We ran SevenNet-0+D3(BJ) (machine-learned potential) on fluorite CaF2 (under biaxial strain of +2% in the (001) plane) and found that its energy relative to the unstrained cell is 5.375 meV/atom and its mean in-plane stress, positive in tension is 3.144 GPa.